DFT results

Formula  System  Functional  Additional inter-reactant F–Al bond distance [angstrom]  MBO of the extra F–Al bond between the two reactants  Σq_Hirshfeld (atoms of reactant 1) [e]  Total spin population on the atoms of the first reactant
ligand-exchange intermediate for Rh(CH3)3F3(g) + Al(CH3)3(g) → Rh(CH3)4F2(g) + Al(CH3)2F(g)  doublet, whose only reacting bonds are the old Rh-F and the new Al-F  ωB97X-D3(BJ)  1.82  0.55  -0.06  0.04